First-principles data

1. GaSbSe3, sheet, fixed InSbSe3 cell: DFT (PBEsol) mean density of states in a window of roughly ±0.2 eV centred on EF 0.324 states/eV per atom